DFT results

Sc2SbP (P63/mmc) was studied in r2SCAN, where its σ_abs/V for a small spherical nanoparticle in water at λ = 400–700 nm equals 11 μm²/μm³ and its σ_abs/V for a small spherical nanoparticle in water at λ = 700–1350 nm equals 7.2 μm²/μm³.
Within r²SCAN+rVV10, triclinic C₁₁H₁₂N₄O (P1̄, No. 2) is found to have an electron effective mass m_n* (density of states) of 13 m_e, an effective conduction band density of states (300 K) of 1.1e+21 cm^-3, an energy offset of the second conduction band from the first of 0.11 eV, a m_h* of 5.1 m_e, a density of states effective mass of holes of 8.5 m_e and an effective valence band density of states (300 K) of 6.2e+20 cm^-3.
Within r2SCAN, Ca8PdPt5 (I-4) is found to have a plasma frequency of 3.06 eV, a r.m.s. Fermi speed of 5.18 ×10⁵ m/s, a product of electrical resistivity ρ and carrier mean free path λ of 28.6 ×10⁻¹⁶ Ω m², a plasma frequency along the direction where it is lowest of 3.01 eV, a maximum plasma frequency of 3.08 eV and a ρλ product along the best axis of 28.2 ×10⁻¹⁶ Ω m².
Within r2SCAN, cubic Hg1 O12 Pu3 Tl4 (Im3̄m, No. 229) is found to have a first-neighbor distance r(Pu–O) of 1.91 angstrom, a first-neighbor distance r(Hg–O) of 2.39 angstrom and a first-neighbor distance r(Tl–O) of 3.04 angstrom.
Within r²SCAN+U, CoV3(PO4)6 (P1) is found to have a calculated bandgap energy of 1.55 eV.
Within r2SCAN, hexagonal Al9 Ba1 Ni2 (P6/mmm, No. 191) is found to have an average net Bader charge per Ba atom of 1.12 e, an average net Bader charge per Ni atom of -4.61 e and an average net Bader charge per Al atom of 0.90 e.
Within r2SCAN, LaZnGa2Al (I-4m2) is found to have a shortest Ga–Ga distance of 2.50 angstrom, a first-neighbor distance r(Ga–Al) of 2.59 angstrom, a first-neighbor distance r(Zn–Ga) of 2.59 angstrom and a first-neighbor distance r(La–Ga) of 3.29 angstrom.
MnTeSe (F-43m) was studied in r2SCAN, where its principal component of the electric field gradient at the manganese site equals -0.90 ×10²¹ V/m², its Mn quadrupolar asymmetry parameter η_Q equals 0.75, its unsigned quadrupole coupling constant (QCC) of Mn equals 7.19 MHz, its Mn NQR frequency ν_NQR (highest line) equals 1.98 MHz, its principal component of the electric field gradient at the tellurium site equals 3.32 ×10²¹ V/m² and its Te quadrupolar asymmetry parameter η_Q equals 0.21.
orthorhombic Ag3 Sr4 Zn1 (Pmm2, No. 25) was studied in r2SCAN, where its L* equals 84, its a* (CIELAB colour) equals -1, its b* (CIELAB color) equals 5 and its colour coordinate C* (CIELAB) equals 5.
Within r2SCAN, tetragonal Ga3 La2 Pt4 Sc1 (P4̄m2, No. 115) is found to have an imaginary part of the dielectric constant due to interband transitions at 3 eV of 9.9 and an imaginary part of the dielectric constant due to interband transitions at 5 eV of 8.5.
Within r2SCAN, hexagonal Ga3 Zr4 (P6/mmm, No. 191) (remark: metallic, and in good metals electrons carry most of the heat) is found to have a Pugh's ratio B/G of 1.31, a speed of sound (longitudinal) of 5.73 km s⁻¹, a transverse sound velocity of 3.53 km s⁻¹, a v_m of 3.89 km s⁻¹, a Debye temperature (Θ_D) of 434 K and a minimum lattice thermal conductivity κ_min of 1.0 W/(m·K).
BaZnFe6O11 (R-3m) was studied in HSE06, where its maximum absolute local magnetic moment on Fe (atomic-sphere integration) equals 4.06 μB and its maximum absolute local magnetic moment on O (atomic-sphere integration) equals 0.32 μB.
monoclinic Pd1 Sr1 Zn11 (C2/m, No. 12) was studied in r2SCAN, where its average net Bader charge per Sr atom equals 1.32 e, its average net Bader charge per Pd atom equals -0.80 e and its average net Bader charge per Zn atom equals -0.05 e.
Within r2SCAN, La2RhPt3Al4 (P-4m2) (remark: metallic, and in good metals electrons carry most of the heat) is found to have a Pugh's ratio B/G of 3.69, a speed of sound (longitudinal) of 4.31 km s⁻¹, a transverse sound velocity of 1.92 km s⁻¹, a v_m of 2.17 km s⁻¹, a Debye temperature (Θ_D) of 241 K and a minimum lattice thermal conductivity κ_min of 0.63 W/(m·K).
monoclinic Bi1 S6 Sc3 (P2₁/m, No. 11) was studied in r²SCAN shifted to the HSE06 gap, where its refractive index at 589 nm for light polarized at 40° to a equals 3.19, its n_b(589 nm) equals 3.27 and its refractive index at 21° from [001] at a wavelength of 589 nm equals 3.29.
tetragonal La2 Pd2 Pt5 Sb1 (P4/mbm, No. 127) was studied in r2SCAN, where its La 5d PDOS per atom integrated over occupied states equals 2.1, its DOS-weighted average of E − E_F over occupied La 5d states equals -3.64 eV, its La 4f PDOS per atom integrated over occupied states equals 0.3, its DOS-weighted average of E − E_F over occupied La 4f states equals -2.65 eV, its Pd 4d PDOS per atom integrated over occupied states equals 9.2 and its DOS-weighted average of E − E_F over occupied Pd 4d states equals -3.52 eV.